DFT results

crystal, space group, functional, mean atomic volume [Å³ per atom]
RuB, #194, GGA-PBEsol, 10